Calculated properties

Crystal  System  Method  Remark  Result
Ca substituting for Ba at the 180° domain wall on (100) in tetragonal BaTiO3  a and b locked to those of SrTiO3, defect with q = 0 at (0, 0, 0) (non-polar parent cell, fractional), A_wall = 65 Å² per defect, flat-wall switching path  HSE06 on r²SCAN+rVV10 geometries  not checked against measurements; the defect partly reverses its neighbours; may not be converged with the cell's length  easier-direction activation barrier for a domain-wall step across the defect 0.340 eV; domain-wall step barrier through the defect, harder direction 0.524 eV; E_a for domain-wall motion past the defect (overall, easy direction) 0.524 eV; overall migration barrier of the domain wall past the defect in the harder direction 0.524 eV
La in place of Hf at the 180° domain wall on (010) in polar orthorhombic (Pca21) HfO2  with the tetragonal pattern reversed and the polar layers in register, which is locally Pbca, charge -1, defect at (0, 0, 0) of the non-polar parent's cell, one defect per 53 Å² of wall, wall moving with oxygen staying in its cation tetrahedron  r²SCAN+rVV10  not checked against measurements; uncorrected for its images' field, which can attract the wall  easier-direction activation barrier for a domain-wall step across the defect 1.969 eV; domain-wall step barrier through the defect, harder direction 2.067 eV; E_a for domain-wall motion past the defect (overall, easy direction) 2.338 eV; overall migration barrier of the domain wall past the defect in the harder direction 2.412 eV
W-for-Hf substitution at the (010)-plane 180° ferroelectric domain wall in o-phase (Pca2_1) Hf0.5Zr0.5O2  tetragonal distortion pattern retained, polar layers in registry, cations ordered in alternating (001) planes, q = +2, defect at fractional coordinates (0, 0, 0) of the nonpolar parent, 53 Å² of wall per defect, wall migration without O atoms leaving their cation tetrahedra  r²SCAN on r²SCAN+rVV10 geometries  not checked against measurements; the wall slides freely from some places; uncorrected for its images' field, which can attract the wall  easier-direction activation barrier for a domain-wall step across the defect 0.303 eV; domain-wall step barrier through the defect, harder direction 0.636 eV; E_a for domain-wall motion past the defect (overall, easy direction) 0.799 eV; overall migration barrier of the domain wall past the defect in the harder direction 0.799 eV
C in place of Hf at the 180° domain wall on (010) in polar orthorhombic (Pca21) Hf0.5Zr0.5O2  with the tetragonal pattern reversed and the polar layers in register, which is locally Pbca, cations ordered in planes that alternate along c, charge 0, defect at (0, 0, 0) of the non-polar parent's cell, one defect per 53 Å² of wall, wall moving with oxygen crossing the cation plane  HSE06 on r²SCAN+rVV10 geometries  not checked against measurements  easier-direction activation barrier for a domain-wall step across the defect 2.901 eV; domain-wall step barrier through the defect, harder direction 2.901 eV; E_a for domain-wall motion past the defect (overall, easy direction) 2.936 eV; overall migration barrier of the domain wall past the defect in the harder direction 2.941 eV; DW migration barrier, defect-free, same wall area 0.849 eV